| compound | space group | case | theory | E_vac − E_CBM [eV] |
|---|---|---|---|---|
| BiZnSrH | P3m1, No. 156 | (11-20) surface, 13.5 Å film | HSE06 | 2.77 |
| Pb4SSeTe2 | Cm, No. 8 | (010) surface, 11.0 Å film | sX-LDA | 4.19 |
| Al3PAs2 | P63mc | (10-10) surface, 3.4 Å film | GGA-PBEsol | 3.22 |
| Al4GaP2As3 | R3m, No. 160 | (11-20) surface, 7.9 Å film | GGA-PBEsol | 4.36 |